Within r2SCAN meta-GGA, substitutional Ag on Al sites at the (101)[010] symmetric tilt grain boundary of θ-phase CuAl2 (one segregated atom for every 0.92 nm² of boundary) (remark: not checked against measurements; a lower structure of the clean boundary exists) is found to have an impurity segregation energy at the most favourable site with respect to a substitutional lattice site in bulk CuAl2 (negative = exothermic) of -0.26 eV. Within r2SCAN+rVV10, a 6-atom Al cluster on bare α-Al2O3(0001) (lowest form found, unreacted with the surface) (remark: this method missed its lab check) is found to have a binding energy per atom relative to isolated adatoms (positive = bound) of 0.40 eV, an energy to remove one atom from the cluster as an isolated adatom of 0.37 eV, an E_form per atom (vs. bulk metal) of 0.45 eV, an E_bind per atom, free-atom reference (positive = stable) of 3.29 eV, a splitting energy into 4-atom + 2-atom adsorbed clusters of 1.49 eV and a splitting energy into 3-atom + 3-atom adsorbed clusters of 1.18 eV. a freestanding (-111)-oriented monoclinic HfO2 (P21/c) thin film with a thickness of 8 cation layers (H2O coverage of 4 per 44 Å² on each side) was studied in PBEsol on r2SCAN+rVV10 geometries (remark: the same calculation in r2SCAN+rVV10 missed its lab check), where its specific surface energy (mean of both faces, relative to the crystal and free H2O at 0 K) equals -0.53 J/m^2 and its binding energy per adsorbed H2O relative to the pristine film (negative for favorable binding) equals -1.156 eV. 1-octanethiol adsorbed on bare Mo(110) (1.54 nm² cell) was studied in transition-state theory on optB88-vdW//r2SCAN+rVV10 (remark: not checked against measurements), where its Arrhenius activation energy for molecular desorption (250 °C) equals 2.31 eV, its log10 of the rate coefficient for molecular desorption in s⁻¹ at 150 °C equals -7.7, its log10 of the rate coefficient for molecular desorption in s⁻¹ at 250 °C equals -2.4, its log10 of the rate coefficient for molecular desorption in s⁻¹ at 350 °C equals 1.1 and its log10 of the rate coefficient for molecular desorption in s⁻¹ at 450 °C equals 3.7. Within ωB97M-V//ωB97X-D3(BJ), dissociative electron attachment to gas-phase SbF2Cl yielding SbFCl⁻ + F (remark: not checked against measurements; a ground state's spin is unsure) is found to have a thermodynamic threshold (T = 0 K) of 3.10 eV. Within DFT (PBEsol), Cu (space group Fm-3m) (remark: not checked against measurements) is found to have a ρ₀λ product (constant mean free path approximation) of 6.52 ×10⁻¹⁶ Ω m². a single Cu atom adsorbed on Hf(0001) was studied in transition-state theory on PBEsol (remark: the same calculation in r2SCAN+rVV10 missed its lab check on barriers), where its rate constant k_hop(25 °C) per path, easiest direction equals 1.9e+10 s⁻¹ and its rate constant k_hop(100 °C) per path, easiest direction equals 4.9e+10 s⁻¹. gaseous TaCl4I⁺ (doublet, cation of: tetrachloroiodotantalum) was studied in ωB97X-D3(BJ), where its maximum Hirshfeld spin population on a single Cl atom equals 0.21 and its Hirshfeld Nα − Nβ for the I atom equals 0.77. Within HSE06-D3(BJ)//r2SCAN+rVV10, the reaction [C5H5N]H* + Ru(EtCp)2 → [C5H5N]Ru(EtCp)* + EtCpH (Ru(EtCp)2 = bis(ethylcyclopentadienyl)ruthenium) at a full inhibitor layer of pyridine (bound by pyridine + H* → C5H6N*; 1.4 per nm²) on amorphous TiO2 with 4.1 OH per nm² (1.46 nm² cell) (remark: not checked against measurements; one patch of a glass that a learned potential made; the reference layer relaxed to a lower form) is found to have a ΔETS (vs. separated reactants) of 1.83 eV, an activation barrier relative to the adsorbed state of 2.96 eV, an energy of the adsorbed products relative to the separated reactants of 0.03 eV and an energy of the separated products relative to the separated reactants of 0.71 eV. An O atom (bonded to 2 In and 1 Ga at 1.86 to 2.22 Å) in amorphous InGaO_x (In/Ga = 1/1) (melt-quench model no. 2, without defects) was studied in LAK on r2SCAN geometries (remark: such values missed their lab check; a learned potential made the glass), where its oxygen-17 quadrupolar coupling C_Q equals 4.88 MHz. Within RPBE on rescaled rev-vdW-DF2 geometries, one S atom filling a monovacancy 1.9 Å beneath the Pd(100) surface (S does not stay on-site when relaxed) (remark: the same calculation in rev-vdW-DF2 missed its lab check on pure metals) is found to have a substitution energy of S for Pd (S referenced to gas-phase H2S minus H2, Pd to solid Pd) of -0.06 eV and an E_seg (vs. equivalent site 3.9 Å deep, negative when this site is preferred) of -0.51 eV. c-CH(O)CH2CH2CHCHCH2CH2CH/Ir(211) was studied in rev-vdW-DF2, where its total net Bader charge summed over the adsorbate atoms equals -0.53 e, its adsorption-induced work function change at a coverage of one adsorbate per 1.09 nm² equals -0.89 eV and its wavenumber of the stiffest harmonic adsorbate mode equals 2987 cm^-1. gaseous SiFCl2⁺ (singlet, cation of: dichlorofluorosilyl radical) was studied in ωB97X-D3(BJ), where its interatomic distance d(Si-F) equals 1.539 Å, its r(Si-Cl) (center to ligand) equals 1.931 Å, its ∠Cl–Si–Cl equals 124 degrees and its chlorine–silicon–fluorine angle equals 118 degrees. A Zn atom (bonded to 5 O at 1.97 to 2.29 Å) in InGaZnO4 in the amorphous state (melt-quench model no. 4, without defects) was studied in LAK on r2SCAN geometries (remark: such values missed their lab check; a learned potential made the glass), where its QCC C_Q for Zn-67 equals -24.3 MHz. Within PBEsol on HSE06 geometries, the model's 8 Ge atoms bonded to two Ge and two Si in the Si0.25Ge0.75 in a stack of SiO2 on fully relaxed (001) Si0.25Ge0.75 (remark: atoms' shifts narrowly missed their lab check; one small model of the interface; the alloy is an ordered stand-in) is found to have an average initial-state Ge 2p core-level shift relative to the mean binding energy inside the Si0.25Ge0.75 of -0.13 eV, a lowest initial-state Ge 2p BE shift with respect to the average line position in the Si0.25Ge0.75 interior of -0.43 eV and a maximum initial-state Ge 2p binding energy shift relative to the average line inside the Si0.25Ge0.75 of 0.00 eV. An O atom (bonded to 4 Zn; 2.08 Å from the defect) at interstitial H (charge +1; as a hydroxyl; nearest metals Zn at 2.4 Å, Zn at 2.5 Å, Zn at 2.6 Å, Zn at 2.6 Å and Zn at 2.7 Å) in amorphous InZnO_x (In/Zn = 1/5) was studied in HSE06 on r2SCAN geometries (remark: such values missed their lab check; a learned potential made the glass; includes a lasting rearrangement of the glass), where its oxygen-17 quadrupolar coupling C_Q equals 2.67 MHz. substitutional P at the Al site of the Σ5 (310)[001] symmetric tilt grain boundary in CsCl-type NiAl (substitutional at the most open Al site, one solute per 0.78 nm²) was studied in r2SCAN meta-GGA (remark: not checked against measurements), where its segregation energy relative to a substitutional site in bulk NiAl (negative = favorable segregation) equals 0.14 eV. Within rev-vdW-DF2, an ordered monolayer of the carboxylic acid C13H23F3O2 (R-COOH → RCOO* + ½ H2, R = 12,12,12-trifluorododecyl) on (0001) face of bare ruthenium (grafting density 4.54 molecules/nm², 2 per simulation cell) (remark: this kind of calculation missed its lab check; such changes were mostly too negative) is found to have a ΔWF upon coating of 0.36 eV. Within HSE06 hybrid DFT, interstitial H near the interface of amorphous SiO2 on amorphous InGaZnO4 (model 2) (z = 0.9 Å into a-SiO2 (z = 0 at interface 2), nearest bonded atoms 1 O at q = +1 and 1 Zn at q = -1) (remark: one site in one model; this method missed its lab check) is found to have an isotropic part of the 1H hyperfine tensor at the atom with the largest spin, charge state 0 of 1236.8 MHz. the surface step TiI4* + SiCl3* → TiI3* + SiCl3I* on the silicon-terminated (111) face of C54 TiSi2 was studied in harmonic transition-state theory on r2SCAN+rVV10//rev-vdW-DF2 (remark: the same calculation in rev-vdW-DF2 missed its lab check on barriers; close to its periodic image, so may depend on the cell's size; only an estimate, as no saddle converged; further bonds break past the saddle), where its 200 °C forward rate constant per site at unit coverages, log10(k/s⁻¹) equals 5.3, its 300 °C forward rate constant per site at unit coverages, log10(k/s⁻¹) equals 6.5, its 400 °C forward rate constant per site at unit coverages, log10(k/s⁻¹) equals 7.3 and its common logarithm of the rate constant of the back reaction in s⁻¹ per site, at 300 °C and unit coverages equals 8.4. the gas-phase dissociation NtBu → (CH3)2CN + CH3 (parent molecule: tert-butylnitrene) was studied in ωB97M-V//ωB97X-D3(BJ) (remark: not checked against measurements), where its D_0 equals 0.76 eV. Within PBEsol on rescaled r2SCAN geometries, a free-standing 0.8 nm thick (0001) film of MoP (space group P-6m2) (5 atomic layers, both faces Mo-terminated) (remark: functionals differ widely on its moments) is found to have an electronic density of states at the Fermi energy, N(EF) of 1.24 states/(eV atom). an MFM capacitor of tetragonal (P4mm) PbTiO3 (001) with its Rh-terminated RhAl(001) top and bottom electrodes shorted (16 cation planes thick, ending in TiO2 below and PbO above, CsCl-type RhAl strained to fit the film, abrupt single-domain model) was studied in PBEsol on r2SCAN+rVV10 geometries (remark: not checked against measurements; the electrode is strained by up to 7.8%; carriers spilled into the film in r2SCAN+rVV10, so barriers and fields reflect a pinned band edge, not the interface; such voltages were far off in lab checks, mostly with the wrong sign), where its V_built-in (top-electrode minus bottom-electrode electron barrier, zero electric displacement) equals 0.46 V. Within DFT-LDA, tetragonal (P42/nmc) Hf0.5Zr0.5O2 with Tb on 12.5% of the cation sites and compensating vacancies on 3.12% of the O sites (stress-free, one quasi-random Hf14Zr14Tb4O62 cell) (remark: the same calculation in r2SCAN+rVV10 missed its lab check; the tetragonal cell is distorted, and is tetragonal only on average; nearer to cubic than to tetragonal) is found to have a mean static dielectric constant at fixed strain of 28.2, a smallest principal component of the clamped static dielectric tensor of 25.4, an intermediate principal component of the static permittivity tensor (clamped) of 28.9 and a highest principal component of the static clamped-strain permittivity of 30.2.